Computed values

a-In-Zn-O (cation ratio In:Zn = 2:1), random O atom, in the absence of defects
functional: r2SCAN with a full core hole
remark: such values missed their lab check; a learned potential made the glass
spectral centre of mass of the O K-edge absorption (528 to 548 eV, 1 eV smearing, calibrated using the measured peak of ZnO, maximum among 64 sites): 538.97 eV
O K-edge centroid scatter (1σ, 64 sites): 0.22 eV
centre of gravity of the oxygen K-edge absorption spectrum in the range 528–548 eV (broadened by 1 eV, calibrated to the experimental ZnO peak), mean for the 4 sites with 2 In and 1 Zn nearest neighbours: 538.47 eV
centre of gravity of the oxygen K-edge absorption spectrum in the range 528–548 eV (broadened by 1 eV, calibrated to the experimental ZnO peak), mean for the 9 sites with 2 In and 2 Zn nearest neighbours: 538.43 eV
centroid of the O K-edge X-ray absorption spectrum between 528 and 548 eV, broadened by 1 eV, aligned to the experimental peak of ZnO and averaged over the 10 sites where O is coordinated by 3 In: 538.24 eV
centre of gravity of the oxygen K-edge absorption spectrum in the range 528–548 eV (broadened by 1 eV, calibrated to the experimental ZnO peak), mean for the 26 sites with 3 In and 1 Zn nearest neighbours: 538.24 eV